According to r2SCAN, the 13 O atoms (those within 4 Å of the defect) at interstitial H (charge -1; as H on metal; nearest metals Zn at 1.8 Å, In at 2.0 Å, Zn at 2.1 Å, Ga at 3.1 Å and Ga at 3.4 Å) in a-InGaZnO4 (cooling rate 3 K/ps) (remark: not checked against measurements; a learned potential made the glass; usually not the lowest form at this charge; includes a lasting rearrangement of the glass; without the cell's charged background, about 0.2 eV higher per unit of positive charge) has a site-averaged initial-state O 1s CLBE shift relative to the same sites without the defect of -0.12 eV.
At the LDA level, H-doped perovskite BaTiO3 (2 interstitial H, 1 Ba-site vacancy in 8 formula units) (lowest-energy configuration found, zero stress, space group P1, pseudocubic axes a ≤ b ≤ c, single-domain response at 0 K and constant strain) (remark: the same calculation in r2SCAN+rVV10 missed its lab check; the cell is polar, so this may be a frozen ferroelectric's response) shows a smallest principal static dielectric constant ε_s,min of 31.1, a second-largest principal static dielectric constant of 42.8 and an ε_static (largest eigenvalue) of 95.9.
According to r2SCAN, wurtzite Al0.67Sc0.33N in which Zn replaces 4.17% of the cations and O replaces 4.17% of the anions (σ = 0, single SQS configuration, Al30Sc16Zn2N46O2) (remark: not checked against measurements) has a cell length a of 3.277 Å and a c-axis length of 4.983 Å.
At the PBEsol + non-self-consistent spin-orbit coupling on rescaled r²SCAN geometries level, a freestanding 0.67 nm thick membrane with (111) surface orientation, made of iridium (Ir) [Fm-3m, no. 225] (3 atomic layers thick, top surface covered by an ordered chlorine overlayer at 7.8 atoms nm⁻²) shows a density of states at the Fermi energy per conductor atom of 1.20 states/(eV atom).
At the HSE06 on r²SCAN geometries level, an Ca atom dissolved interstitially in amorphous Al2O3 (net charge +2, Fermi energy at midgap, cell average over ground-state sites) (remark: not checked against measurements; a learned potential made the glass; the glass settled further in some cells) shows a solution energy relative to a free calcium atom of -5.43 eV.
At the r²SCAN molecular dynamics level, one impact of a neutral 50 eV Ar atom on rearranged form of amorphous Si3N4 with F and NH (incident along the normal, on a line that passes 1.77 Å from H 0.7 Å above the top and 1.30 Å from N at the top, slab at 0 K, depths below the host's highest atom, negative above it) (remark: the total energy wasn't well conserved; one trajectory, not a mean; a learned potential made the glass) shows a potential energy change ΔV at 25 fs along the trajectory of 21.93 eV, a potential energy change ΔV at 33.1 fs along the trajectory of 21.24 eV, a potential energy change ΔV at 58.3 fs along the trajectory of 30.62 eV, a potential energy change ΔV at 100.8 fs along the trajectory of 29.25 eV, a potential energy change ΔV at 157.3 fs along the trajectory of 23.85 eV and a potential energy change ΔV at 190.2 fs along the trajectory of 21.97 eV.
According to PBE0-D3(BJ), gaseous [AgMe]2 has a dipole moment μ of 4.93 D, an energy of the highest-lying occupied molecular orbital of -5.71 eV, a calculated HOMO-LUMO energy gap of 3.19 eV, a zero-point energy (ZPE) of 183.8 kJ/mol, a standard molar entropy at 298 K of 394 J/(mol K) and a harmonic frequency of the strongest IR band of 656 cm^-1.
At the transition-state theory on rev-vdW-DF2//r²SCAN+rVV10 level, the reaction MoO2Cl2 → MoO2Cl2* (between the inhibitors) at a full inhibitor layer of pivalic acid (bound by tBuCOOH → C5H9O* + O* + ½ H2; 2.6 per nm²) on Mo(110) (clean surface) (supercell area 1.54 nm², p_gas = 10 Pa) (remark: not checked against measurements; from a constrained structure, not a true saddle; the inhibitors move aside, over an unknown barrier; the top may be a constrained point on the way into the layer; with estimated vibrations) shows a log10 of the net rate per site in s⁻¹ at 250 °C, for this reaction in the absence of competing ones of -2.3, a log10 of the net rate per site in s⁻¹ at 400 °C, for this reaction in the absence of competing ones of -1.9 and a log10 of the net rate per site in s⁻¹ at 550 °C, for this reaction in the absence of competing ones of -3.0.